Computed values

Bi3Rh4Zr4Sb (P-43m) by vdW-DF3-opt1 -> enthalpy of mixing ΔH_mix from the F-43m end members ZrRhSb and ZrRhBi 1.443 meV atom⁻¹
BiRh4Zr4Sb3 (P-43m) by vdW-DF3-opt1 -> enthalpy of mixing ΔH_mix from the F-43m end members ZrRhSb and ZrRhBi 1.676 meV atom⁻¹